{"formula": "α-quartz SiO₂", "case": "nearest-neighbor Hᵢ–Mg_Si pair, net spin 1 μB at charge 0 and 0 μB at charge -1", "xc": "HISS", "remark": "one vibration describes it poorly; such values missed their lab check", "Huang–Rhys factor for lattice relaxation after the charge-state change -1 → 0, evaluated in charge state 0": 38, "ħω_eff, charge state q = 0, along the 0/-1 configuration coordinate [meV]": 30, "Huang–Rhys factor for lattice relaxation after the charge-state change 0 → -1, evaluated in charge state -1": 53, "ħω_eff, charge state q = -1, along the 0/-1 configuration coordinate [meV]": 31, "photoluminescence linewidth at 0 K for recombination of a conduction-band electron with the defect in charge state 0 [eV]": 0.65}